Simulation summary

r2SCAN gives HoFe2Al (space group R-3m, No. 166) a mass density of 7.80 g/cm3, a formation energy ΔE$_{cp}$ relative to the most competing phases of 31 meV per atom and a Fermi-level density of states of 0.61 per eV per atom.